First-principles data

crystal  space group  system  method  result
In3SbSe2  I4/mmm  +1.6% uniaxial strain along [110]  GGA-PBEsol  average lateral strain -0.328 %
Ag2InGaO4  P-6m2  -  GGA-PBEsol  average electron effective mass 0.31 m0
FeNi4  Immm  -  GGA-PBEsol  density of states within about 0.2 eV of the Fermi energy 1.175 states/eV per atom; spin polarization near the Fermi level -71.77 %; maximum local spin moment 2.666 μ_B
Na4HgSb2  R-3m, rhombohedral  -  r²SCAN  hole effective mass (harmonic mean over directions) 0.576 m0